Computed values

According to DFT-PBEsol, neutral Ir_Y (5-fold site) in Ir3 Y5 (Cc, monoclinic) (32-atom supercell) has a DOS within ~0.4 eV of E_F of 0.622 states/eV per atom. At the optB86b-vdW level, Ni substituting for Zr in ZrO2 (P42/nmc) (1 in 8) shows a total spin magnetic moment of the cell of 3.978 μB and a largest atomic spin magnetic moment of 1.968 μB. According to DFT-HSE06, neutral Nbᵢ in Nb3 Ni5 Sb5 (C2, monoclinic) (26-atom cell, chemical potentials of the pure elements) (remark: doubtful: it includes the strain energy of another functional's geometry) has a formation energy E_f of 0.98 eV. At the mBEEF level, Ti_V in Cr1 V3 Zr2 (R3̄m, rhombohedral) (substituted fraction x = 1/12) (remark: doubtful: it includes the strain energy of another functional's geometry) shows a substitution energy E_sub of 0.27 eV. According to TM, a (100)-oriented surface of Sc2 Se2 Te1 (Immm, orthorhombic) (3.9 Å slab) has an ionisation energy of 5.50 eV. At the DFT-r2SCAN level, a thin (111)-oriented layer of Sr1 Tl3 (thickness ~8 Å, Ba replacing the outermost Sr atoms) (remark: doubtful: the k-mesh, or the interpolation on it, may be too coarse) shows a DOS within ~0.2 eV of E_F of 0.614 states/eV per atom. According to DFT-r2SCAN, Mn_Ti (site 2 of 3) in Ru6 Ti5 Zn1 (C2/m, monoclinic) (substituted fraction x = 1/10) has a substitution energy E_sub of 1.49 eV. At the DFT-r2SCAN level, Hf substituting for Eu in EuNiSi2 (Cmcm) (1 in 8) (remark: not the ground state) shows a substitution energy E_sub of 0.35 eV. At the DFT (LDA) level, a (001)-oriented surface of Hg1 S3 Sn2 (I4/mmm, tetragonal) (17.7 Å slab) (remark: doubtful) shows a work function of 4.41 eV. At the DFT-PBEsol level, a neutral C interstitial in Pt9Sn2Bi (P4/mmm) (24-atom cell, from the pure elements) shows a formation energy E_f of 2.80 eV. According to DFT-r2SCAN, LaAu10Ag2 (P-1) has a DOS within ~0.4 eV of E_F of 0.284 states/eV per atom. At the DFT-HSE06 level, Nb_In (site 1 of 2) in InSb-IV (Cmcm, orthorhombic) (substituted fraction x = 1/12) (remark: doubtful: it includes the strain energy of another functional's geometry) shows a substitution energy E_sub of 1.48 eV.